First-principles data

Within PBE+D3(BJ), a sheet of HfZrS3Se in Pm (1 layer) is found to have an ionization potential of 5.98 eV.
Within r²SCAN, a neutral Si vacancy (site 4 of 4) in ZrTiSi4 in Amm2 (30-atom cell) is found to have a density of states within about 0.4 eV of the Fermi level of 0.282 states/eV per atom.
Within SevenNet-0 (machine-learned potential), Li3LaCSe in P3m1 (remark: without LO-TO splitting) is found to have a highest zone-center phonon of 575 cm-1.
Within PBE+D3(BJ), a freestanding sheet of Bi2Sb4Se2Te7 in Cm (1 layer thick) (remark: doubtful) is found to have an electron affinity of 4.45 eV.